Calculated properties

We ran r²SCAN+U on Fe₇CoCa₂Sr₆O₂₄ in Cmm2 and found that its magnitude of e²qQ/h at the Co site is 121 MHz and its max. NQR freq. (Co) is 26.0 MHz. We ran DFT-r2SCAN on Sc₈AsTe₄Se₃ in R-3m and found that its mean atomic volume is 22.9 Å³ per atom. When AgCsSiF₆ in P312 is calculated with r²SCAN shifted to the HSE06 gap, the direct-transition absorption onset at α = 1 × 10⁴ cm⁻¹ is 7.44 eV, the theoretical onset–gap separation (E_onset − E_gap) is 1.99 eV, the direct-transition absorption onset at α = 10 × 10⁴ cm⁻¹ is 8.59 eV, the α at 589 nm (direct transitions only) is 0.00 per μm and the ideal solar cell efficiency η (thickness L = 0.5 μm, direct absorption) is 0.0 %. When NiFeZrHf in F-43m is calculated with r²SCAN + spin-orbit coupling, the spin magnetization is 0.23 T.